Computed values

| Compound | Space group | System | Method | Remark | Highest zone-center phonon [cm-1] |
|---|---|---|---|---|---|
| Zn4SSeTe2 | P3m1 | - | Stillinger-Weber (force field) | without LO-TO splitting | 414 |
| Ruddlesden-Popper Ba2SnO4 | I4/mmm | +3% biaxial strain in the (110) plane, other dimensions held | PBEsol | without LO-TO splitting | 555 |